monoclinic zirconium oxide (P2₁/c), fluorine at the oxygen position complexed with gallium at the zirconium position, charge -1, spin 1/2, on the O site with 3 Zr at a mean 2.09 Å, about C1 symmetry, nucleus: F with 2 Zr at 2.09 to 2.21 Å, part of the defect, 2.43 Å from the atom with the most spin by HSE (remark: this charge is never the stable one; in a test radical the isotropic part was over 25% off the all-electron value) -> ¹⁹F principal hyperfine coupling constant (smallest in magnitude) 419 MHz, ¹⁹F hyperfine A-tensor eigenvalue with the second-largest absolute value 422 MHz, principal value of A(¹⁹F) with the largest magnitude 519 MHz, core contribution to the ¹⁹F Fermi-contact hyperfine coupling -13.2 MHz
sinoite (disilicon dinitride oxide), fluorine at the oxygen position complexed with fluorine at the oxygen position, charge -1, spin 1/2, about Cs symmetry, nucleus: F with 2 Si at 1.89 to 1.92 Å, part of the defect, 1.89 Å from the atom with the most spin by HSE (remark: this charge is never the stable one; in a test radical the isotropic part was over 25% off the all-electron value) -> ¹⁹F principal hyperfine coupling constant (smallest in magnitude) 291 MHz, ¹⁹F hyperfine A-tensor eigenvalue with the second-largest absolute value 294 MHz, principal value of A(¹⁹F) with the largest magnitude 756 MHz, core contribution to the ¹⁹F Fermi-contact hyperfine coupling -101 MHz